DFT-PBEsol run on Ta3Si (space group P4_2/n) finished: density = 14.34 g/cm3, energy above the lowest-energy combination of other phases = -15 meV per atom, electronic density of states at the Fermi level N(E_F) = 0.57 per eV per atom [measured: density 14.11 g/cm³ (PTi3 type)]
DFT (r2SCAN) run on aluminum oxide hydroxide (AlO(OH)) (space group Pnma) finished: density = 3.32 g/cm3, energy above the lowest-energy combination of other phases = 37 meV per atom, E_coh = 5.36 eV/atom [measured: AlO(OH) (diaspore, Pnma): density 3.44 g/cm³ (printed as specific gravity)]
DFT (r2SCAN) run on CsNb18V12Mo2Cr15Si8Te2 (space group P-6m2) finished: density = 7.13 g/cm3, energy above the lowest-energy combination of other phases = 139 meV per atom, E_coh = 5.03 eV/atom, electronic density of states at the Fermi level N(E_F) = 0.55 per eV per atom
DFT (r2SCAN) run on VReSi4 (space group P6_422) finished: density = 7.67 g/cm3, energy above the lowest-energy combination of other phases = 32 meV per atom, E_coh = 5.55 eV/atom
r2SCAN+rVV10 run on Sr13Pd2 (space group P-1) finished: density = 3.06 g/cm3, energy above the lowest-energy combination of other phases = 3 meV per atom, E_coh = 2.47 eV/atom, electronic density of states at the Fermi level N(E_F) = 0.62 per eV per atom
DFT (r2SCAN) run on Mg2ZnBeTe4 (space group Pmn2_1) finished: density = 4.46 g/cm3, energy above the lowest-energy combination of other phases = 34 meV per atom, E_coh = 2.97 eV/atom
DFT (r2SCAN) run on La4O4TeSe (space group P4/mmm) finished: density = 6.36 g/cm3, energy above the lowest-energy combination of other phases = 6 meV per atom, E_coh = 6.53 eV/atom
DFT (r2SCAN) run on Sr2(O2)(OH)2 (space group C2/m) finished: density = 3.64 g/cm3, energy above the lowest-energy combination of other phases = 19 meV per atom, E_coh = 4.45 eV/atom
DFT (r2SCAN) run on Fe4CoSb4 (space group I4/m) finished: density = 7.52 g/cm3, energy above the lowest-energy combination of other phases = 141 meV per atom, E_coh = 3.65 eV/atom, electronic density of states at the Fermi level N(E_F) = 0.48 per eV per atom
r2SCAN+rVV10 run on Ni4GaGeSi2 (space group Pm) finished: density = 7.25 g/cm3, energy above the lowest-energy combination of other phases = 38 meV per atom, E_coh = 4.95 eV/atom, electronic density of states at the Fermi level N(E_F) = 0.24 per eV per atom
DFT (r2SCAN) run on CsPd6Te2 (space group P4/mmm) finished: density = 8.37 g/cm3, energy above the lowest-energy combination of other phases = 62 meV per atom, E_coh = 3.67 eV/atom, electronic density of states at the Fermi level N(E_F) = 0.78 per eV per atom
DFT (r2SCAN) run on Mg4Po3Se (space group I-42m) finished: density = 4.93 g/cm3, energy above the lowest-energy combination of other phases = 18 meV per atom, E_coh = 2.92 eV/atom